| crystal | space group | functional | result |
|---|---|---|---|
| K2CeNpTe4 | No. 10 | hybrid DFT (HSE06) | calculated direct band gap 1.96 eV |
| K2CoI4 | P21/m | r²SCAN+U+rVV10 | b-axis hole effective mass 1.3 mₑ; hole effective mass at 4° from the normal to the bc plane 3.5 mₑ; hole band mass in a direction inclined at 4° to [001] 8.4 mₑ |